Computed values

When Mg_B in cubic BN (charge +1, spin 1, about C3v symmetry, nucleus: B with 4 N at 1.51 to 1.58 Å, 1.51 Å from the atom with the most spin, mean of 3 alike) is calculated with r2SCAN on HSE06 geometries (remark: probably depends on the cell's size), the boron-11 quadrupole coupling constant (QCC) is -0.35 MHz and the N↑ − N↓ in the atom's Voronoi cell is -0.003 electrons.